Simulation summary

[r2SCAN+rVV10] C16H20O2P2 (P21/c): distance to the next valence band = 0.00 eV
[r2SCAN] In2Zn2Sr3 (C2/m): width of hyperbolic range = 0.00 eV, mean interband ε2 from 800 to 2500 nm = 30
[r2SCAN] Zn5Au4Ca2 (Fmmm): width of hyperbolic range = 0.00 eV, mean interband ε2 from 800 to 2500 nm = 37
[r2SCAN] Bi2HfF11 (Ibam): formation energy = -2.90 eV per atom